Computed values

Calculations on a surface Hf atom (bonded to 8 O; 2.2 Å below the adsorbate-free surface's top heavy atom) beside reacted XeF2 (split into Xe (with no bond to the surface) and 2 × F (on Hf)) on hydroxyl-covered m-HfO2(-111) with terminal OH at 2.3/nm², bridging OH at 2.3/nm² and H2O at 2.3/nm² (coverage 0.76 per nm²) with r²SCAN on r²SCAN+rVV10 geometries (remark: other products may be lower) yield an initial-state Bader charge of Hf (no core hole) of 2.67 e and a Bader charge of Hf with the core hole (hole charge included) of 2.82 e.